h-BN (space group #194), boron–magnesium defect pair (B_{N}–Mg_{B}), at the measured lattice, charge +2, spin 1/2, about Cs symmetry, nucleus: B with 3 N at 1.43 to 1.48 Å, 2.52 Å from the atom with the most spin, mean of 2 alike
functional: r2SCAN on HSE06 geometries
quadrupole coupling eQVzz/h of ¹¹B: 3.74 MHz
net spin on the atom (in its Voronoi cell): 0.012 electrons